DFT results

Crystal  Symmetry  Functional  Result
orthorhombic Ta$_2$Rh$_5$Al  #55  DFT-r2SCAN  nearest neighbours (Rh–Al) 2.54 Å; nearest neighbours (Ta–Rh) 2.65 Å
triclinic ordered Cs$_{0.5}$Rb$_{0.5}$CoCl$_4$  #2  r2SCAN+U+rVV10  nearest neighbours (Co–Cl) 2.17 Å; nearest neighbours (Rb–Cl) 3.28 Å; nearest neighbours (Cs–Cl) 3.49 Å
wurtzite HgSe  #186  r2SCAN+rVV10  nearest neighbours (Hg–Se) 2.66 Å
orthorhombic Y$_2$ScRhGa$_3$Si$_2$  #38  DFT-r2SCAN  nearest neighbours (Ga–Si) 2.59 Å; nearest neighbours (Rh–Ga) 2.60 Å; nearest neighbours (Sc–Rh) 2.70 Å; nearest neighbours (Y–Rh) 2.85 Å